First-principles data

r2SCAN+rVV10 run on C10H8N14Zn (P-1) finished: elastic constant (C11) = 31.8 GPa, elastic constant (C12) = 10.9 GPa, elastic constant (C13) = 10.0 GPa, elastic constant (C22) = 26.9 GPa, elastic constant (C23) = 13.0 GPa, elastic constant (C33) = 25.7 GPa
r²SCAN run on Hf2In3 (P4/m, tetragonal) finished: elastic constant (C11) = 163 GPa, elastic constant (C12) = 65.8 GPa, elastic constant (C13) = 71.9 GPa, elastic constant (C33) = 149 GPa, elastic constant (C44) = 72.2 GPa, elastic constant (C66) = 50.9 GPa
r²SCAN run on V5Mo4Zn (P4/mmm) finished: elastic constant (C11) = 349 GPa, elastic constant (C12) = 154 GPa, elastic constant (C13) = 127 GPa, elastic constant (C33) = 282 GPa, elastic constant (C44) = 46.9 GPa, elastic constant (C66) = 59.5 GPa
r2SCAN+rVV10 run on Ag2CdSnTe2Se2 (Fmm2) finished: elastic constant (C44) = 13.5 GPa, elastic constant (C55) = 17.3 GPa, elastic constant (C66) = 6.5 GPa
r²SCAN run on Ge2HoRh2 (I4/mmm, tetragonal) finished: elastic constant (C11) = 225 GPa, elastic constant (C12) = 116 GPa, elastic constant (C13) = 105 GPa, elastic constant (C33) = 237 GPa, elastic constant (C44) = 69.6 GPa, elastic constant (C66) = 101 GPa
r²SCAN run on AlGa3Zn4 (C2/m, monoclinic) finished: elastic constant (C46) = 0.3 GPa
r²SCAN run on AlSiZr (Cmcm, orthorhombic) finished: elastic constant (C11) = 214 GPa, elastic constant (C12) = 109 GPa, elastic constant (C13) = 83.2 GPa, elastic constant (C22) = 256 GPa, elastic constant (C23) = 40.8 GPa, elastic constant (C33) = 257 GPa
r²SCAN run on In7Sn (Fm-3m, cubic) (remark: elastically unstable) finished: elastic constant (C11) = 39.9 GPa, elastic constant (C12) = 46.4 GPa, elastic constant (C44) = 10.3 GPa
r²SCAN run on Ag2F6Ge (P2_1/c, monoclinic) finished: elastic constant (C44) = 7.1 GPa, elastic constant (C55) = 6.3 GPa, elastic constant (C66) = 4.4 GPa, elastic constant (C15) = -2.0 GPa, elastic constant (C25) = -4.5 GPa, elastic constant (C35) = -3.9 GPa
r²SCAN run on GaHoO3 (Pnma, orthorhombic) finished: elastic constant (C11) = 331 GPa, elastic constant (C12) = 158 GPa, elastic constant (C13) = 148 GPa, elastic constant (C22) = 301 GPa, elastic constant (C23) = 142 GPa, elastic constant (C33) = 330 GPa
r²SCAN run on LiPuO2(AsO4) (P-1) finished: elastic constant (C44) = 20.7 GPa, elastic constant (C55) = 43.2 GPa, elastic constant (C66) = 23.7 GPa, elastic constant (C14) = 2.3 GPa, elastic constant (C15) = -5.1 GPa, elastic constant (C16) = -5.5 GPa
r2SCAN+rVV10 run on C8H2O3Br2 (P-1, triclinic) finished: elastic constant (C24) = 1.4 GPa, elastic constant (C25) = -0.9 GPa, elastic constant (C26) = 2.7 GPa, elastic constant (C34) = -2.2 GPa, elastic constant (C35) = 7.8 GPa, elastic constant (C36) = -7.5 GPa